Crystal	Symmetry	System	observed	Theory	Remark	Result
CdZnO2	Cmc2_1	(0 1 0) facet, 12.6-Å-thick slab	-	WC	-	E_vac − E_CBM 5.08 eV
Ca3Al2P4	C2/c	Pb substituting for Al, 1 in 8	-	LDA	doubtful: it includes the strain energy of another functional's geometry	substitutional energy 2.90 eV
t-LaVO4	-	Pd_V defect, 1 out of 6	-	mBEEF	doubtful: it includes the strain energy of another functional's geometry	substitutional energy 10.54 eV
Pb4CdTe5	C2/m	(100) surface, 3.9 Å film	-	HSE06	-	theoretical bandgap energy 0.41 eV
Pt4Cu5Ge	P-1	(1 0 0) facet, 8.5-Å-thick slab	-	PBEsol	-	WF 4.99 eV
MgV4GaC2	P-6m2	(11-20) facet, 4.4-Å-thick slab	-	r2SCAN	-	WF 3.89 eV
InNH5OF4	P-1	neutral H vacancy (site 2 of 5), 24-atom cell	-	mBJ	-	theoretical highest occupied to lowest unoccupied eigenvalue gap 6.613 eV
Ba2F2BrI	P4mm	Te_Br defect, 1 out of 4	-	N12	doubtful: differences from other cells or methods may come from unequal k-meshes, smearings or other settings	maximum spin magnetic moment on a single atom 0.374 μ_B
eta2-AlCu	C2/m	-	-	r2SCAN	-	N(E) within ~0.4 eV of EF 0.196 states/eV per atom
ScCu5Sn2	P4/mmm	V_Sn^{0} defect (12-fold site), 32 atoms per supercell	-	LDA	-	N(E) within ~0.4 eV of EF 0.372 states/eV per atom
Ca2CrTaO6	C2/m	V_Ca^{0} defect, 40 atoms per supercell	-	WC	not the ground state	total spin magnetic moment of the cell 10 μ_B; maximum spin magnetic moment on a single atom 2.263 μ_B
Cr2CoB2	P4/mbm	(1 0 1) facet, 5.2-Å-thick slab	-	HSE06	doubtful	WF 4.00 eV
MoCo4Pt	F-43m	V_Pt^{0} defect, 24 atoms per supercell	-	PBEsol	-	N(E) within ~0.4 eV of EF 1.448 states/eV per atom; spin polarization near EF -43.99 %; total spin magnetic moment of the cell 11.96 μ_B; maximum spin magnetic moment on a single atom 0.925 μ_B
Ge7SSe2Te4	Cm	Se_Te^{0} defect (site 3 of 4), pure-element reservoirs, 42-atom supercell	-	PBEsol	-	E_f -0.25 eV
MgLaPd2Zn	I-4m2	-	-	PET-OMat-S (machine-learned potential)	-	elastic stiffness constant C44 16.02 GPa; Poisson's ratio (Voigt–Reuss–Hill average) 0.408; aggregate compressional wave velocity VP 3.627 km/s; transverse wave speed cT in a polycrystalline solid 1.430 km/s; Debye temperature derived from elastic moduli 175.8 K
Sr3GeN3	R-3	P substituting for Ge, 1 in 6	-	SevenNet-l3i5 (machine-learned potential)	-	substitutional energy -1.54 eV
Sc3Au2Cu	P-3m1	Hf_Sc defect (next to 4 Au and 4 Cu), 16.7% Hf-doped	-	HSE12s	-	N(E) within ~0.4 eV of EF 0.519 states/eV per atom
YAP (YAlO3)	-	-	formation enthalpy = -1813.4 kJ/mol (perovskite, 298 K)	optB88-vdW	doubtful: it includes the strain energy of another functional's geometry	enthalpy of formation -3.69 eV per atom
Co3Pd2Ni3	R3m	(11-20) facet, 3.8-Å-thick slab	-	PBEsol	doubtful	spin polarization near EF -75.29 %
RuNi2Cu2Al5	-	(110)-cut slab, ≈8-Å-thick layer with the outermost Al substituted by In, indices in the ordered crystal's lattice basis	-	PBEsol	-	theoretical bandgap energy 0.00 eV
Cu2PS4	I-42m	(100) surface, 13.3 Å film	-	r2SCAN	-	E_surf 0.33 J/m²
CdFe2O4	I41/amd	-	CdFe2O4 (Fd-3m): band gap = 2.3 eV (n-type electrode)	HISS	-	theoretical widest band gap in the vicinity of the Fermi level 4.029 eV; theoretical highest occupied to lowest unoccupied eigenvalue gap 4.029 eV; maximum spin magnetic moment on a single atom 4.252 μ_B
Cr3Si-type V3Pt	-	Bi_V defect, 1 out of 24	-	HSE06	doubtful: the cell isn't fully relaxed	N(E) within ~0.4 eV of EF 0.679 states/eV per atom
Rb2CdF4	I4/mmm	-	-	LDA (VWN)	-	theoretical lowest direct bandgap 4.531 eV